First-principles data

AlN, interstitial Fe atom (Feᵢ), charge state +3, 1 unpaired electron, free-carrier scattering neglected, defect concentration 1 × 10²⁰ cm⁻³ / PBEsol (partly with r2SCAN force constants) + T-matrix and Boltzmann transport (remark: the same calculation in r2SCAN missed its lab check on dopants that give free carriers; the defect's scattering is probably a little low; leaves out scattering by the defect's spin or reorientation) / lattice thermal conductivity perpendicular to the c axis at 300 K: 140 W/m-K / κL ∥ c at 300 K: 128 W/m-K
Si₂Zr in No. 63, off-center O on the Si site, Si 4c site with nearest-neighbor Si at 2.39 Å / RPBE (remark: not checked against measurements) / E_f − E_f,min for O sites, Si-rich limit bounded by zero native defect formation energy: 1.10 eV
the reaction HCOOH* → HCOO* + H* on Rh(111) precovered with 2.5 Me-amd per nm², 1.57 nm² cell, Me-amd: N,N'-dimethylacetamidinate / rev-vdW-DF2 (remark: not checked against measurements) / ΔE of reaction with adsorbates at infinite separation: -0.57 eV
clean Si(001)-2×1, with its top layer of P, neutral In atom on Si's site, 2.36 nm² cell / r2SCAN+rVV10 (remark: this method missed its lab check; includes a rearrangement of the surface) / segregation energy, ninth to third atomic layer beneath a dimer row, negative values favorable: 0.21 eV
the aqueous cleavage of the Ge-N bond of GeF3-NH2 (a cluster model of the oxidised surface of a nitride of Ge) by HCl, 3 further explicit waters, etchant at 1 mol/L, its parts already together, an alternative to the lowest path found, associative path / DLPNO-CCSD(T)/CBS//B3LYP-D4 plus ωB97M-V/SMD solvation (remark: this method missed its lab check) / Gibbs energy of activation at 25 °C taken as the largest increase from the reactants or any preceding minimum: 86.9 kJ/mol
amorphous In-Ga-O with In:Ga = 2:1, Ga atom (bonded to 4 O; to 5 O without the defect; 2.65 Å from the defect) at interstitial H (charge -1; as H on metal; nearest metals In at 1.8 Å, In at 2.0 Å, Ga at 2.7 Å, In at 3.5 Å and In at 3.6 Å) / LAK on r2SCAN geometries (remark: such values missed their lab check; a learned potential made the glass; usually not the lowest form at this charge; includes a lasting rearrangement of the glass; the sign means little, as η is near 1) / ⁷¹Ga quadrupole coupling C_Q (eQV_zz/h): -13.2 MHz
Mo in Im-3m, W-N pair (W on Mo's site and interstitial N), 108-site supercell, 1.94 Å apart, sharing 4 host neighbours, N beside 5 Mo / PBEsol on rescaled r2SCAN geometries (remark: not checked against measurements) / pair binding energy (positive when binding is favorable): -0.128 eV
step in which adsorbed cyclo[C(CH₂)CHCHCHCH] gives up H to the Al-terminated ZrAl₃(110) surface of the D0_23 phase, leaving cyclo[C(CH₂)CCHCHCH]* / optB88-vdW//rev-vdW-DF2 (remark: not checked against measurements) / ΔE of reaction with adsorbates at infinite separation: 0.30 eV
O vacancy in the vicinity of the a-SiO₂/a-HfO₂ interface (model no. 2), 1.2 Å into the amorphous SiO2 from interface 1, total charge 0, reaction: Si-Si + H2 → Si-H + H-Si / HISS (remark: one path at one site in one model; an end point may not be fully relaxed; may include a change elsewhere in the stack; the path dips below its end; the products have a lower arrangement; not checked against measurements) / final-state energy, EFS, with the bare neutral site and H₂ in the gas phase as the energy zero: 0.40 eV
initially bare tetragonal SrTiO3(001), TiO2-ended, after replacing 14.9 O per nm² by S, 1.21 nm² cell / r2SCAN+rVV10 (remark: a rebuilt layer, which a real surface needn't reach) / Bader charge averaged over added S bonded to 2 Sr and 1 Ti: -1.17 e / mean Sr–S bond length for added S bonded to 2 Sr and 1 Ti: 2.991 Å / average S–Ti bond distance of added S atoms bonded to 2 Sr and 1 Ti: 2.248 Å
AlAs (F-43m) with C on 6.25% of the As sites (1.4×10²¹ cm⁻³), periodic array of neutral dopants, at the undoped r2SCAN lattice, no spin-orbit coupling / r2SCAN (remark: the same calculation in HSE06 missed its lab check) / calculated bandgap shift of the undoped host with the same number of holes and a uniform compensating background: 0.049 eV / optical effective mass for the same hole doping modelled by a uniform neutralising background instead of dopants: 0.583 mₑ / unscreened plasma energy of the undoped host at the same hole concentration with a jellium background: 1.80 eV
Cu in No. 225, random substitution of copper by tantalum, N_defects/N_sites = 2.9/100, static ions, directional average / r2SCAN + Kubo-Greenwood on PBEsol geometries / residual resistivity ρ0: 36.2 μΩ cm / residual resistivity per unit defect concentration: 13 μΩ cm per % of sites